Simulation summary

Calculations on Hf2ZrIrAu2Al3 (space group Amm2) with TM yield a DOS near EF (about ±0.2 eV) of 0.540 states/eV per atom.

With HSE, we obtain for a (100) film of PdPb2 (about 14 Å thick, with In for the outermost Pb) a DOS near EF (about ±0.2 eV) of 0.468 states/eV per atom.

Calculations on the (001) surface of Ta3Ga2N (space group P4132) (7.0 Å film) with r²SCAN yield a DOS near EF (about ±0.2 eV) of 0.496 states/eV per atom.

With r²SCAN, we obtain for a (10-10) slab of Hf2Ni4ZnGa intermetallic (about 10 Å thick) a DOS near EF (about ±0.2 eV) of 0.545 states/eV per atom.